According to r2SCAN+D3(BJ), Na2SiSO6 (space group R3) has a lowest zone-center optical phonon frequency (negative if imaginary) of 219.7 cm^-1, an average electronic part of the relative permittivity of 2.837, a polarization-averaged long-wavelength refractive index of 1.684 and a birefringence Δn (ne − no) of -0.134.